Calculated properties

With r2SCAN with semicore states, we obtain for an O atom (bonded to 1 In, 1 Ga and 1 Zn at 1.82 to 2.10 Å) (the higher in coupling of 2 such) in non-crystalline InGaZnO4 (defect-free, quenched sample 5) (remark: such values missed their lab check; a learned potential made the glass) a C_Q(¹⁷O) of 5.82 MHz.